Simulation summary

| compound | symmetry | method | CBM effective mass [m₀] |
|---|---|---|---|
| AgCuAl2Se4 | I-42m | r²SCAN+D3(BJ) | 0.16 |
| LiBa2CuP2 | P-6m2 | HISS | 0.58 |
| AgGaSeSO8 | Cm | DFT-PBEsol | 0.49 |
| Ir4Sb3AsTe4 | P1 | DFT-r2SCAN | 0.76 |